Simulation summary

formula	system	method	remark	result
amorphous oxide with a metal composition of In:Ga:Zn = 1:4:1	Ga atom (bonded to 4 O; 3.76 Å from the defect) at interstitial H (charge -1; as a hydroxyl; nearest metals Ga at 2.4 Å, Zn at 2.5 Å, Ga at 2.8 Å, In at 2.8 Å and Zn at 3.0 Å)	r²SCAN	not checked against measurements; a learned potential made the glass; metals trap two of the electrons, and in HSE06 such forms are almost never as stable as charge +1; without the cell's charged background, about 0.2 eV higher per unit of positive charge; with the core hole its sign may differ	initial-state contribution to the Ga 1s binding energy shift from the average over Ga atoms in the defect-free film 0.06 eV; initial-state Ga 1s core-level binding energy shift relative to the same atom in the defect-free structure 0.10 eV
amorphous In-Ga oxide (In:Ga = 1:5)	Ga atom (bonded to 4 O; 3.81 Å from the defect) at interstitial H (charge -1; as a hydroxyl; nearest metals Ga at 2.2 Å, Ga at 2.3 Å, Ga at 2.3 Å, Ga at 2.6 Å and Ga at 2.7 Å)	r²SCAN	not checked against measurements; a learned potential made the glass; metals trap two of the electrons, and in HSE06 such forms are almost never as stable as charge +1; includes a lasting rearrangement of the glass; without the cell's charged background, about 0.2 eV higher per unit of positive charge; with the core hole its sign may differ	initial-state contribution to the Ga 1s binding energy shift from the average over Ga atoms in the defect-free film -0.34 eV; initial-state Ga 1s core-level binding energy shift relative to the same atom in the defect-free structure -0.14 eV
amorphous oxide with a metal composition of In:Ga:Zn = 1:3:6	Ga atom (with a share of the trapped electrons; neighbours O at 1.88, 1.89 and 1.96 Å; nearest metal Ga at 2.39 Å; 1.73 Å from the defect) at an O vacancy with one H 3.7 Å away (charge -1; as H on metal; the missing O was bonded to 1 Ga and 3 Zn; the metals nearest to the vacant site are Ga at 1.3 Å, Ga at 1.7 Å, Zn at 2.3 Å, Zn at 3.3 Å and Zn at 3.4 Å)	r²SCAN	not checked against measurements; a learned potential made the glass; metals trap two of the electrons, and in HSE06 such forms are almost never as stable as charge +1; without the cell's charged background, about 0.2 eV higher per unit of positive charge; with the core hole its sign may differ	initial-state contribution to the Ga 1s binding energy shift from the average over Ga atoms in the defect-free film 0.19 eV; initial-state Ga 1s core-level binding energy shift relative to the same atom in the defect-free structure -0.07 eV
amorphous Ga-Zn mixed oxide with a molar Ga-to-Zn ratio of 2:1	Ga atom (with a share of the trapped electrons; neighbours O at 1.87, 1.92 and 1.98 Å; nearest metal Ga at 2.45 Å; 1.82 Å from the defect) at an O vacancy holding one H (charge -1; as H on metal; the missing O was bonded to 3 Ga; nearest metals Ga at 1.7 Å, Ga at 1.8 Å, Ga at 2.2 Å, Zn at 2.9 Å and Ga at 3.1 Å)	r²SCAN	not checked against measurements; a learned potential made the glass; metals trap two of the electrons; without the cell's charged background, about 0.2 eV higher per unit of positive charge; with the core hole its sign may differ	initial-state contribution to the Ga 1s binding energy shift from the average over Ga atoms in the defect-free film 0.28 eV; initial-state Ga 1s core-level binding energy shift relative to the same atom in the defect-free structure -0.33 eV
amorphous Ga-Zn oxide (Ga:Zn = 5:1)	Ga atom (bonded to 5 O; 3.15 Å from the defect) at an O vacancy (charge +2; the missing O was bonded to 3 Ga; nearest metals Ga at 1.8 Å, Ga at 2.0 Å, Ga at 2.4 Å, Ga at 3.2 Å and Ga at 3.2 Å)	r²SCAN	not checked against measurements; a learned potential made the glass; without the cell's charged background, about 0.2 eV higher per unit of positive charge; with the core hole its sign may differ	initial-state contribution to the Ga 1s binding energy shift from the average over Ga atoms in the defect-free film 0.32 eV; initial-state Ga 1s core-level binding energy shift relative to the same atom in the defect-free structure 0.24 eV
amorphous In-Ga oxide (In:Ga = 1:1)	Ga atom (bonded to 4 O; 2.96 Å from the defect) at interstitial H (charge -1; as H on metal; nearest metals In at 1.8 Å, Ga at 2.9 Å, Ga at 3.0 Å, Ga at 3.2 Å and Ga at 3.3 Å)	r²SCAN	not checked against measurements; a learned potential made the glass; usually not the lowest form at this charge; without the cell's charged background, about 0.2 eV higher per unit of positive charge; with the core hole its sign may differ	initial-state contribution to the Ga 1s binding energy shift from the average over Ga atoms in the defect-free film 0.07 eV; initial-state Ga 1s core-level binding energy shift relative to the same atom in the defect-free structure -0.01 eV
amorphous Ga-Zn mixed oxide with a molar Ga-to-Zn ratio of 1:1	Ga atom (bonded to 4 O; 2.94 Å from the defect) at an O vacancy holding one H (charge -1; as H on metal; the missing O was bonded to 1 Ga and 2 Zn; nearest metals Zn at 1.5 Å, Zn at 2.1 Å, Ga at 2.7 Å, Ga at 2.9 Å and Ga at 3.4 Å)	r²SCAN	not checked against measurements; a learned potential made the glass; metals trap two of the electrons; without the cell's charged background, about 0.2 eV higher per unit of positive charge; with the core hole its sign may differ	initial-state contribution to the Ga 1s binding energy shift from the average over Ga atoms in the defect-free film 0.20 eV; initial-state Ga 1s core-level binding energy shift relative to the same atom in the defect-free structure -0.24 eV
amorphous In-Ga oxide (In:Ga = 1:2)	Ga atom (bonded to 4 O; 3.23 Å from the defect) at interstitial H (charge -1; as H on metal; nearest metals Ga at 1.6 Å, Ga at 2.2 Å, Ga at 2.6 Å, In at 2.8 Å and Ga at 3.1 Å)	r²SCAN	not checked against measurements; a learned potential made the glass; usually not the lowest form at this charge; without the cell's charged background, about 0.2 eV higher per unit of positive charge; with the core hole its sign may differ	initial-state contribution to the Ga 1s binding energy shift from the average over Ga atoms in the defect-free film -0.04 eV; initial-state Ga 1s core-level binding energy shift relative to the same atom in the defect-free structure 0.17 eV
amorphous Ga2O3	Ga atom (bonded to 5 O; 3.60 Å from the defect) at an O vacancy (charge 0; the missing O was bonded to 3 Ga; nearest metals Ga at 1.6 Å, Ga at 1.7 Å, Ga at 1.8 Å, Ga at 3.2 Å and Ga at 3.4 Å)	r²SCAN	not checked against measurements; a learned potential made the glass; with the core hole its sign may differ	initial-state contribution to the Ga 1s binding energy shift from the average over Ga atoms in the defect-free film -0.22 eV; initial-state Ga 1s core-level binding energy shift relative to the same atom in the defect-free structure -0.02 eV
amorphous InGaZnO4 quenched at 3 K/ps	Ga atom (bonded to 4 O; 3.65 Å from the defect) at interstitial H (charge -1; as a hydroxyl; nearest metals Ga at 2.3 Å, Zn at 2.4 Å, Zn at 2.5 Å, Zn at 2.6 Å and In at 2.6 Å)	r²SCAN	not checked against measurements; a learned potential made the glass; it may ionize in a larger cell; metals trap two of the electrons, and in HSE06 such forms are almost never as stable as charge +1; without the cell's charged background, about 0.2 eV higher per unit of positive charge; with the core hole its sign may differ	initial-state contribution to the Ga 1s binding energy shift from the average over Ga atoms in the defect-free film 0.03 eV; initial-state Ga 1s core-level binding energy shift relative to the same atom in the defect-free structure -0.07 eV
amorphous oxide with a metal composition of In:Ga:Zn = 1:2:1	Ga atom (bonded to 4 O; 2.45 Å from the defect) at interstitial H (charge +1; as a hydroxyl; nearest metals Ga at 2.4 Å, Ga at 2.5 Å, In at 2.6 Å, Ga at 2.7 Å and In at 3.0 Å)	r²SCAN	not checked against measurements; a learned potential made the glass; without the cell's charged background, about 0.2 eV higher per unit of positive charge; with the core hole its sign may differ	initial-state contribution to the Ga 1s binding energy shift from the average over Ga atoms in the defect-free film 0.29 eV; initial-state Ga 1s core-level binding energy shift relative to the same atom in the defect-free structure 0.24 eV
amorphous oxide with a metal composition of In:Ga:Zn = 2:3:1	Ga atom (bonded to 4 O; 3.79 Å from the defect) at interstitial H (charge -1; as H on metal; nearest metals Ga at 1.6 Å, In at 2.0 Å, Zn at 3.0 Å, Ga at 3.1 Å and In at 3.5 Å)	r²SCAN	not checked against measurements; a learned potential made the glass; usually not the lowest form at this charge; includes a lasting rearrangement of the glass; without the cell's charged background, about 0.2 eV higher per unit of positive charge; with the core hole its sign may differ	initial-state contribution to the Ga 1s binding energy shift from the average over Ga atoms in the defect-free film -0.22 eV; initial-state Ga 1s core-level binding energy shift relative to the same atom in the defect-free structure -0.02 eV
amorphous Ga-Zn mixed oxide with a molar Ga-to-Zn ratio of 1:5	Ga atom (neighbours O at 1.83, 1.84, 1.84 and 1.89 Å; nearest metal Zn at 2.92 Å), defect-free, quenched sample 4	r²SCAN	not checked against measurements; a learned potential made the glass	initial-state contribution to the Ga 1s binding energy shift from the average over Ga atoms in the defect-free film -0.04 eV
amorphous oxide with a metal composition of In:Ga:Zn = 2:1:1	Ga atom (with a share of the trapped electrons; neighbours O at 1.86, 1.88 and 2.03 Å; nearest metal Ga at 2.48 Å; 1.64 Å from the defect) at an O vacancy holding one H (charge -1; as H on metal; the missing O was bonded to 1 In, 2 Ga and 1 Zn; nearest metals Ga at 1.6 Å, Ga at 1.6 Å, Zn at 2.1 Å, In at 2.1 Å and In at 3.7 Å)	r²SCAN	not checked against measurements; a learned potential made the glass; it may ionize in a larger cell; metals trap two of the electrons, and in HSE06 such forms are almost never as stable as charge +1; without the cell's charged background, about 0.2 eV higher per unit of positive charge; with the core hole its sign may differ	initial-state contribution to the Ga 1s binding energy shift from the average over Ga atoms in the defect-free film 0.20 eV; initial-state Ga 1s core-level binding energy shift relative to the same atom in the defect-free structure -0.23 eV
amorphous oxide with a metal composition of In:Ga:Zn = 2:1:3	Ga atom (bonded to 4 O; 3.95 Å from the defect) at an O vacancy with two H 3.6 and 3.9 Å away (charge +2; as one H on metal and a hydroxyl; the missing O was bonded to 1 In and 3 Zn; the metals nearest to the vacant site are Zn at 1.7 Å, Zn at 2.2 Å, Zn at 2.2 Å, In at 2.5 Å and Zn at 3.0 Å)	r²SCAN	not checked against measurements; a learned potential made the glass; without the cell's charged background, about 0.2 eV higher per unit of positive charge; with the core hole its sign may differ	initial-state contribution to the Ga 1s binding energy shift from the average over Ga atoms in the defect-free film 0.30 eV; initial-state Ga 1s core-level binding energy shift relative to the same atom in the defect-free structure -0.03 eV
amorphous In-Ga oxide (In:Ga = 2:1)	Ga atom (bonded to 4 O; to 5 O without the defect; 3.01 Å from the defect) at an O vacancy holding two H (charge +2; as one H on metal and a hydroxyl; the missing O was bonded to 2 In and 2 Ga; nearest metals Ga at 1.9 Å, In at 2.2 Å, In at 2.3 Å, Ga at 3.3 Å and Ga at 3.5 Å)	r²SCAN	not checked against measurements; a learned potential made the glass; without the cell's charged background, about 0.2 eV higher per unit of positive charge; with the core hole its sign may differ	initial-state contribution to the Ga 1s binding energy shift from the average over Ga atoms in the defect-free film 0.31 eV; initial-state Ga 1s core-level binding energy shift relative to the same atom in the defect-free structure 0.21 eV
amorphous oxide with a metal composition of In:Ga:Zn = 1:3:2	Ga atom (bonded to 5 O; 3.85 Å from the defect) at interstitial H (charge -1; as H on metal; nearest metals Zn at 1.8 Å, In at 2.0 Å, Zn at 2.6 Å, Ga at 2.8 Å and Ga at 2.9 Å)	r²SCAN	not checked against measurements; a learned potential made the glass; usually not the lowest form at this charge; without the cell's charged background, about 0.2 eV higher per unit of positive charge; with the core hole its sign may differ	initial-state contribution to the Ga 1s binding energy shift from the average over Ga atoms in the defect-free film -0.04 eV; initial-state Ga 1s core-level binding energy shift relative to the same atom in the defect-free structure -0.08 eV
amorphous In-Ga-Zn oxide (In:Ga:Zn = 3:1:1)	Ga atom (bonded to 4 O; to 5 O without the defect; 3.89 Å from the defect) at an O vacancy with one H 2.7 Å away (charge -1; as H on metal; the missing O was bonded to 2 In and 1 Ga; the metals nearest to the vacant site are In at 1.5 Å, Ga at 1.7 Å, In at 2.9 Å, Zn at 3.2 Å and In at 3.3 Å)	r²SCAN	not checked against measurements; a learned potential made the glass; metals trap two of the electrons, and in HSE06 such forms are almost never as stable as charge +1; includes a lasting rearrangement of the glass; without the cell's charged background, about 0.2 eV higher per unit of positive charge; with the core hole its sign may differ	initial-state contribution to the Ga 1s binding energy shift from the average over Ga atoms in the defect-free film 0.51 eV; initial-state Ga 1s core-level binding energy shift relative to the same atom in the defect-free structure 0.48 eV